MoSe$_{2}$, 2D form / DFT-PBE / ionization energy 5.3 eV
ordered ZrS$_{1.25}$Se$_{0.75}$, 2D form / HSE06@PBE / ionization energy 6.4 eV
AgBiPCl, sheet, -1% biaxial strain in its plane / DFT-r2SCAN (remark: doubtful) / ionization energy 4.0 eV
SnSe$_{2}$, 2D form / DFT-PBEsol / ionization energy 6.0 eV
MoSSe, 2D form, both in-plane lattice constants changed by -1% / DFT-PBE (remark: doubtful) / ionization energy 6.0 eV
GeP, 2D form, both in-plane lattice constants changed by +2.25% / DFT-HSE06 / ionization energy 6.1 eV
GaSe, 2D form, both in-plane lattice constants changed by +2% / DFT-r2SCAN / ionization energy 6.0 eV
InGa$_{5}$Te$_{5}$Se, 2D form, both in-plane lattice constants changed by +2.25% / HSE06@PBE (remark: doubtful) / ionization energy 5.7 eV
GeS, sheet, +2.4% uniaxial strain in its plane, at right angles to a shortest lattice vector, other dimensions held / DFT-PBE / ionization energy 4.7 eV
PtSSe, 2D form, both in-plane lattice constants changed by +3% / DFT-PBEsol / ionization energy 5.8 eV
ordered Hg$_{0.5}$Zn$_{0.5}$Cl$_{2}$, 2D form / DFT-PBE / ionization energy 7.5 eV
WMo3SSe7, sheet, -1% biaxial strain in its plane / DFT-PBE (remark: doubtful) / ionization energy 5.4 eV
As$_{2}$SeS$_{2}$, 2D form, both in-plane lattice constants changed by -1% / DFT-HSE06 / ionization energy 6.3 eV
AlNbAs$_{2}$Br$_{2}$, 2D form, both in-plane lattice constants changed by -1.6% / HSE06@PBE (remark: doubtful) / ionization energy 5.3 eV
BiSbTe$_{3}$, 2D form / PBE+D3 / ionization energy 5.2 eV
Sn$_{3}$SSe$_{5}$, 2D form, both in-plane lattice constants changed by +1% / DFT-PBEsol (remark: doubtful) / ionization energy 6.1 eV